FeSi-type manganese monosilicide was studied in r2SCAN+DMFT at 600 K with a fixed double counting, paramagnetic, where its DMFT bandgap E<sub>g</sub> in the PM phase equals 0.0 eV, its maximum DMFT instantaneous local moment √⟨m_z²⟩ equals 1.94 μ_B and its largest PM-state long-lived site magnetic moment along one axis calculated with DMFT equals 0.63 μ_B. Experiment gives MnSi (P213) a band gap of 0 eV (a metal, no gap).